S3TeVW [P3m1] was studied in r2SCAN+rVV10, where its calculated band gap equals 0.00 eV.